First-principles data

| compound | symmetry | case | theory | remark | smallest-magnitude principal value of the ²⁷Al hyperfine tensor [MHz] | intermediate-magnitude principal value of the ²⁷Al hyperfine tensor [MHz] | largest-magnitude principal value of the ²⁷Al hyperfine tensor [MHz] |
|---|---|---|---|---|---|---|---|
| wurtzite aluminium nitride | #186 | Ir-on-Al substitution, charge -2, spin 1, about C3v symmetry, nucleus: Al with 4 N at 1.83 to 1.93 Å, 3.09 Å from the atom with the most spin, mean of 6 alike | DFT-HSE06 | the isotropic part lacks core polarization | -1.32 | -3.13 | -3.45 |
| corundum (aluminum(III) oxide) | - | complex of a Zn-on-Al substitution and a C-on-Al substitution, charge +1, spin 1/2, about C1 symmetry, nucleus: Al with 6 O at 1.83 to 1.99 Å, 1.83 Å from the atom with the most spin | DFT-HSE06 | the isotropic part lacks core polarization | -23.1 | -26.7 | -27.5 |